At the r2SCAN level, an O atom (bonded to 1 In and 2 Ga; 2.52 Å from the defect) at interstitial H (charge -1; as H on metal; nearest metals Zn at 1.8 Å, In at 2.0 Å, In at 2.4 Å, Ga at 2.7 Å and Ga at 2.7 Å) in amorphous phase of InGaZnO₄ (3 K/ps quench) (remark: not checked against measurements; a learned potential made the glass; usually not the lowest form at this charge; without the cell's charged background, about 0.2 eV higher per unit of positive charge; with the core hole its sign may differ) shows an O 1s XPS binding energy shift (initial-state approximation) referenced to the mean of all O sites in the defect-free film of 0.02 eV and an initial-state O 1s core-level binding energy shift relative to the same atom in the defect-free structure of -0.20 eV.